DFT results

La2FeSn4 in Amm2
functional: r²SCAN
density: 7.08 g/cm³
energy above competing phases: 47 meV/atom
cohesive energy: 4.23 eV/atom
states at Fermi level: 0.44 per eV per atom

Fe2AlSb in P-6m2
functional: r2SCAN+rVV10
density: 6.56 g/cm³
energy above competing phases: 189 meV/atom
cohesive energy: 4.07 eV/atom
states at Fermi level: 0.51 per eV per atom

Ti3MoN5 in P2_1/m
functional: r²SCAN
density: 5.60 g/cm³
cohesive energy: 6.31 eV/atom
states at Fermi level: 0.20 per eV per atom

Rb2CdOF2 in Immm
functional: r²SCAN
density: 4.64 g/cm³
energy above competing phases: 190 meV/atom
cohesive energy: 3.32 eV/atom